Calculated properties

According to PET-OMat-S (machine-learned potential), the (010) surface of Pd6Ag5Bi [Cmmm] (12.5 Å film) has a γ_surf of 1.11 J m⁻².
At the HSE06 hybrid DFT level, the (010) surface of RbCaBrI2 [P21/m] (6.9 Å film) shows a calculated VBM–CBM gap of 4.37 eV.
At the MS1 level, the (001) surface of WMo2Ge6 [Fmmm] (14.0 Å film) (remark: doubtful: it includes the strain energy of another functional's geometry) shows a γ_surf of 1.95 J m⁻².
According to GGA-PBEsol, cubic Ti-Ru-Fe-Al compound TiRuFeAl [F4̄3m] has a cell volume per atom of 12.9 Å³/atom.